Simulation summary

Within r²SCAN+rVV10, a surface O atom (bonded to H and 2 Zn; donating an H bond to O; 0.1 Å above the adsorbate-free surface's top heavy atom) beside intact adsorbed H2O on hydroxylated wurtzite ZnO(0001), with 5.6 bridging OH per nm² (coverage 0.92 per nm²) (remark: the slab has an unscreened polarization field; a bond of the surface opens) is found to have an O-H bond distance of 0.97 Å, an O-Zn bond distance of 2.03 Å and a H···A contact length of the donated hydrogen bond (A = O) of 2.05 Å. Within r²SCAN+rVV10, a surface O atom (bonded to H and Zr, and to Ta of the adsorbate; donating an H bond to O; 0.9 Å above the adsorbate-free surface's top heavy atom) beside reacted Ta(NMe2)5 (turned into C10H31N5Ta (with H from the slab, on O)) on hydroxylated ($\bar{1}$11) surface of monoclinic ZrO$_{2}$ with 4.5 bridging OH groups per nm² (coverage = 0.75/nm2) (remark: other products may be lower) is found to have an O-H bond distance of 0.97 Å, an O-Zr bond distance of 2.20 Å, a bond length between surface O and adsorbate Ta of 2.13 Å and a H···A contact length of the donated hydrogen bond (A = O) of 1.95 Å. Within r²SCAN+rVV10, a surface O atom (bonded to H and Ta, and to Ta of the adsorbate; level with the adsorbate-free surface's top heavy atom) beside the adsorbed product of the step O-Ta(NMe2)4* + H2O → O-Ta(NMe2)3(OH)* + HNMe2 (earlier: Ta(NMe2)5 binds at O-H and loses NMe2 as HNMe2) on am-Ta$_{2}$O$_{5}$ with a surface OH concentration of 4.7 per nm² (coverage = 0.79/nm2) (remark: one small patch, and a learned potential made the glass; the surface is metastable, as it has a lower form; the product may have lower forms) is found to have an O-H bond distance of 0.96 Å, an O-Ta bond distance of 2.08 Å and a bond length between surface O and adsorbate Ta of 2.27 Å. A surface O atom (bonded to H and Si, and to Ru of the adsorbate; 0.1 Å above the adsorbate-free surface's top heavy atom) beside the adsorbed product of the step O-Ru(EtCp)* + H2O + H2O → O-Ru(OH)* + EtCpH + H2O (earlier: Ru(EtCp)(dmpd) binds at O-H and loses dmpd as Hdmpd; dmpd = 2,4-dimethylpentadienyl) on OH-terminated α-cristobalite SiO$_{2}$(101) bearing 4.9 single Si–OH groups per square nanometer (coverage = 0.61/nm2) was studied in r²SCAN+rVV10 (remark: the product may have lower forms), where its O-H bond distance equals 0.96 Å, its O-Si bond distance equals 1.65 Å and its bond length between surface O and adsorbate Ru equals 2.47 Å. Within r²SCAN+rVV10, an O atom (bonded to H and C, and to Si of the surface) of intact adsorbed EtOH on bare Si0.5Ge0.5(100), with buckled dimers (p(2×2)) (coverage 0.82 per nm²) (remark: one random arrangement of the alloy) is found to have an O-H bond distance of 0.98 Å, an O-C bond distance of 1.48 Å, a d(O–Si_surf) of 1.90 Å and a vertical offset Δz from the highest non-H atom of the pre-adsorption surface of 1.1 Å. An O atom (bonded to H and O, and to Ti of the surface) of intact adsorbed H2O2 on hydroxylated anatase TiO$_{2}$(001) slab with 4.7 terminally bound OH per nm² of surface (coverage = 0.78/nm2) was studied in r²SCAN+rVV10 (remark: the real surface's full reconstruction is left out), where its O-H bond distance equals 0.97 Å, its d(O–O) equals 1.44 Å, its d(O–Ti_surf) equals 2.26 Å and its vertical offset Δz from the highest non-H atom of the pre-adsorption surface equals 0.5 Å. An O atom (in C4H10AlO3; bonded to H, O and Al; donating an H bond to O) of the adsorbed product of the step O-AlEt2* + O3 → O-AlEt(CH2CH2-OOOH)* (earlier: AlEt3 monomer binds at O-H and loses Et as C2H6) on hydroxylated (0001) surface of α-Al$_{2}$O$_{3}$ with a bridging OH density of 15.3 nm⁻² (coverage = 0.73/nm2) was studied in r²SCAN+rVV10 (remark: the product may have lower forms), where its O-H bond distance equals 1.02 Å, its d(O–O) equals 1.45 Å, its O-Al bond distance equals 2.12 Å, its H···A contact length of the donated hydrogen bond (A = O) equals 1.57 Å and its vertical offset Δz from the highest non-H atom of the pre-adsorption surface equals 2.2 Å. An O atom (bonded to H and C, and to Si of the surface) of intact adsorbed EtOH on adsorbate-free β-Si$_{3}$N$_{4}$(10$\bar{1}$0) (coverage = 0.76/nm2) was studied in r²SCAN+rVV10 (remark: a bond of the surface opens), where its O-H bond distance equals 0.97 Å, its O-C bond distance equals 1.51 Å, its d(O–Si_surf) equals 1.80 Å and its vertical offset Δz from the highest non-H atom of the pre-adsorption surface equals 2.0 Å.